Simulation summary

AuSnSb in F$\bar{4}$3m, cubic
functional: DFT-PBEsol
density of states within about 0.2 eV of the Fermi level: 0.359 states/eV per atom
mean Fermi velocity: 6.620 10⁵ m/s
shear modulus (Hill average): 14.95 GPa
Young's modulus (Hill average): 42.19 GPa
Poisson's ratio (Hill average): 0.411
longitudinal speed of sound in a polycrystal: 3.216 km/s